the monoclinic Al1 Ga1 In2 P4 (010) surface in Cm (film 10.0 angstroms in thickness) was studied in LDA, where its electron affinity (EA) equals 4.22 eV. Within r2SCAN+SOC, monoclinic Ba1 Ca15 Sr2 in C2/m is found to have an electronic density of states near the Fermi level (within about 0.4 eV) of 1.113 states/eV per atom. Within SCAN, Bi substituting for Te in PtSeTe in P3m1 (1 in 9) is found to have an electronic density of states near the Fermi level (within about 0.4 eV) of 0.250 states/eV per atom. The (110) surface of MgO in Fm-3m (8.9 Å film) was studied in r2SCAN+rVV10, where its calculated energy band gap equals 2.56 eV. In experiments on bulk MgO (magnesia, Fm-3m), the band gap is 7.8 eV. Within PBE, the hexagonal ordered Ta$_{0.5}$Nb$_{0.5}$C (11-20) surface in P-6m2 (film 7.6 angstroms in thickness) is found to have a specific surface energy of 2.46 J/m^2. Within PET-OMAD-S (machine-learned potential), the cubic elemental tantalum (111) surface in Im-3m (film 6.6 angstroms in thickness) is found to have a specific surface energy of 2.93 J/m^2. As measured, Ta (Im-3m) has a mean surface energy of 2.5 J/m² (solid-vapor, at the melting point). Within PBE+D3(BJ), a sheet of CuScAsCl in R3m (1 layer) is found to have an electronic density of states near the Fermi level (within about 0.2 eV) of 0.979 states/eV per atom. Within r2SCAN, a neutral Te vacancy ($\mathrm{V_{Te}}$) in rhombohedral Cd1 Pb1 Se1 Te1 in R3m (28-atom supercell, referenced to the pure elements) is found to have a formation energy of 1.88 eV. Within PBE+D3(BJ), tellurite (tellurium(IV) oxide) is found to have a formation energy per atom of -1.10 eV/atom. As measured, TeO2 (Pbca) has a formation enthalpy of -323 kJ/mol (orthorhombic). monoclinic Mn1 O4 Ta1 in C2/m was studied in PBEsol, where its largest atomic spin magnetic moment equals 3.620 μ_B. A neutral O vacancy ($\mathrm{V_{O}}$) (site 1 of 6) in monoclinic ordered Sn$_{0.5}$Si$_{0.5}$O$_2$ in P2 (36-atom supercell, referenced to the pure elements) was studied in PBEsol, where its formation energy equals 3.90 eV. Within LDA, monoclinic Ag1 Co2 Pd1 in P2/m is found to have a calculated energy band gap of 0.00 eV. Within PET-MAD-S 1.6 (machine-learned potential), trigonal ordered In$_{0.75}$Al$_{0.25}$P in P3m1 is found to have a V/N of 24.4 Å³/atom. Within PBE, a neutral Ag-on-In antisite in Ag3In in Cmmm (under +0.5% of biaxial strain in the (110) plane, 32-atom cell, In-rich) (remark: doubtful: it includes the strain energy of another functional's geometry) is found to have a formation energy of -0.18 eV. the delafossite AuAlO$_2$ (11-20) surface in R-3m (film 7.2 angstroms in thickness) was studied in PBEsol, where its ionization energy equals 4.61 eV. Within PBE, a slab cut parallel to the (11-20) plane of ordered Cd$_{0.5}$Zn$_{0.5}$S (~8 Å thick, indexed on the ordered crystal's axes, outermost S replaced by Te) is found to have an electron affinity (EA) of 3.60 eV.